Sc-Zr-Pd-Sn compound ScZrPd2Sn2 (space group #160)
functional: r2SCAN
shortest Zr–Pd distance: 2.74 Å
shortest Pd–Sn distance: 2.75 Å
shortest Sc–Pd distance: 2.76 Å

Sc-Mg-Ag compound Sc2MgAg (space group #123)
functional: r2SCAN
interband ε_2 at 3 eV: 7.1
interband ε_2 at 5 eV: 6.2

calcium lanthanum yttrium sulfide (Ca2LaYS4) (space group #10)
functional: r2SCAN
intraband plasma frequency: 4.08 eV
rms band velocity at the Fermi level: 6.31 ×10⁵ m/s
product of resistivity and mean free path: 19.7 ×10⁻¹⁶ Ω m²
ω_p,min: 3.41 eV
ħω_p (max): 4.47 eV
ρλ product along the best axis: 16.9 ×10⁻¹⁶ Ω m²

SrSF (space group #64)
functional: GW (G₀W₀@r2SCAN)
calculated E_g: 3.88 eV

K3NpSn2Se6 (space group C2/m)
functional: r2SCAN+rVV10
shortest Np–Se distance: 2.83 Å
shortest Sn–Se distance: 2.93 Å
shortest K–Se distance: 3.26 Å

PdLaGeP (space group #129)
functional: r2SCAN
ρλ product along the least favorable axis: 57.1 ×10⁻¹⁶ Ω m²

chromium arsenide (CrAs3) (space group #204)
functional: r2SCAN
average Cr Bader charge: 1.01 e
average As Bader charge: -0.34 e

Pd6AgAu2 (space group C2/m)
functional: r2SCAN
stiffness coefficient c46: 0.6 GPa

ZrPdGa2 (space group Pnma)
functional: r2SCAN
number of 4d electrons per zirconium atom in filled states: 3.0
occupied Zr 4d band centre relative to E_F: -2.45 eV
number of 4d electrons per palladium atom in filled states: 9.2
occupied Pd 4d band centre relative to E_F: -3.90 eV
number of 4s electrons per gallium atom in filled states: 1.0
occupied Ga 4s band centre relative to E_F: -7.30 eV

tantalum niobium iron antimonide (TaNbFe2Sb2) (space group #6)
functional: r2SCAN
number of 5s electrons per antimony atom in filled states: 1.4
occupied Sb 5s band centre relative to the VBM: -10.34 eV
number of 5p electrons per antimony atom in filled states: 3.5
occupied Sb 5p band centre relative to the VBM: -3.89 eV

palladium tin selenide (Pd2SnSe3) (space group #164)
functional: r2SCAN
interband ε_2 at 0.5 eV: 65
interband ε_2 at 0.75 eV: 38
interband ε_2 at 1 eV: 21
interband ε_2 at 1.25 eV: 18
interband ε_2 at 1.5 eV: 20
interband ε_2 at 2 eV: 26

Fr3AlH6 (space group Fm-3m)
functional: r2SCAN
mean Bader atomic volume of francium: 40.3 Å³
mean Bader atomic volume of aluminum: 4.8 Å³
mean Bader atomic volume of hydrogen: 13.4 Å³

titanium niobium phosphide (Ti2NbP) (space group #62)
functional: r2SCAN
unscreened Drude plasma energy: 2.40 eV
lowest plasmon energy: 19.71 eV
solar absorptance α_s (opaque): 42 %
visible light transmittance of a 10 nm film: 18 %
energy width ΔE of the hyperbolic window: 0.00 eV
⟨ε_2^inter⟩ (800–2500 nm): 45

TiNb2S6 (space group C2/m)
functional: r2SCAN+rVV10
ρλ product along the least favorable axis: 97.1 ×10⁻¹⁶ Ω m²

rubidium molybdenum chloride (Rb3Mo2Cl9) (space group #194)
functional: r2SCAN+U+rVV10
calculated E_g: 3.56 eV

KLiNpTe3 (space group P21/m)
functional: r2SCAN+rVV10
b-axis hole effective mass: 0.94 m0
hole effective mass m_h* at 17° from the (001) normal: 8.3 m0
m* of holes at 17° from the a-axis: 17 m0

barium manganese titanium oxide (Ba3MnTi2O8) (space group #164)
functional: r2SCAN+U shifted to the HSE06 gap
index of refraction at 589 nm for light polarized perpendicular to the c-axis: 1.97
refractive index along the c axis at 589 nm: 2.06

monoclinic wolframite-type WCuO4 (space group #13)
functional: r2SCAN shifted to the HSE06 gap
optical absorption edge at 1 μm⁻¹ (direct transitions only): 3.54 eV
calculated absorption threshold measured from the band-gap energy: 0.18 eV
optical absorption edge at 10 μm⁻¹ (direct transitions only): 3.60 eV
α_dir(589 nm): 0.00 per μm
limiting efficiency of a 0.5-micrometre-thick solar cell based on the direct absorption spectrum: 1.1 %

C3H6F3O3SSe2 (space group #2)
functional: r2SCAN+rVV10
shortest C–H distance: 1.08 Å
shortest C–F distance: 1.34 Å
shortest O–S distance: 1.45 Å
shortest C–Se distance: 1.95 Å

Nb-Ir-Au compound Nb5Ir4Au (space group #123)
functional: r2SCAN
ε_1 at 633 nm: 9.5
imaginary part of the dielectric function at 633 nm: 23

Cu6PS5Br (space group #161)
functional: r2SCAN
hole effective mass in the ab plane: 0.85 m0
effective mass of holes in the c direction: 3.1 m0

Pd-Zn-In compound Pd2ZnIn (space group #123)
functional: r2SCAN
electronic DOS at the Fermi energy: 0.38 per eV per atom

BiLa4Sb2N2 (space group #12)
functional: r2SCAN+rVV10
number of 2p electrons per nitrogen atom in filled states: 3.8
occupied N 2p band centre relative to E_F: -2.27 eV

C5H5NCl2 (space group #11)
functional: r2SCAN+rVV10 shifted to the HSE06 gap
real part of the refractive index at 589 nm with the electric field 41° off the a axis: 1.57
refractive index for 589 nm light polarised parallel to the b-axis: 1.90
n at 589 nm along the indicatrix axis 30° from the crystallographic c axis: 2.05